DFT results

Calculations on tetragonal ZnCdSr₂S₄ [#121] with r2SCAN yield a magnetization M of 0.00 μB per atom.
Calculations on cubic Be₅Co₃ [#229] with r2SCAN yield a magnetization M of 0.00 μB per atom.
Calculations on tetragonal ordered Ba₀.₅Sr₀.₅O [#141] with r2SCAN yield a magnetization M of 0.00 μB per atom.
Calculations on tetragonal GaZr₃ [#86] with r2SCAN (remark: the magnetic order is undecided) yield a magnetization M of 0.08 μB per atom.
With r2SCAN, we obtain for monoclinic LaSbO [#12] a magnetization M of 0.00 μB per atom.
With HSEsol, we obtain for tetragonal Sn₇Mg₈CAs₁₆ [#82] a magnetization M of 0.00 μB per atom.
With r2SCAN, we obtain for Hf2SnO5 [Cmmm] a magnetization M of 0.00 μB per atom.
With HSE06, we obtain for Mg3WN4 [Pmn21] a magnetization M of 0.00 μB per atom.
Calculations on tetragonal PtCaSi₃ [#107] with r2SCAN yield a magnetization M of 0.00 μB per atom.
With HSE06, we obtain for monoclinic TaGaO₄ [#12] a magnetization M of 0.00 μB per atom.
Calculations on orthorhombic Sn₂RhLa₃ [#62] with r2SCAN+rVV10 yield a magnetization M of 0.00 μB per atom.
Calculations on monoclinic ScSbS₃ [#11] with r2SCAN yield a magnetization M of 0.00 μB per atom.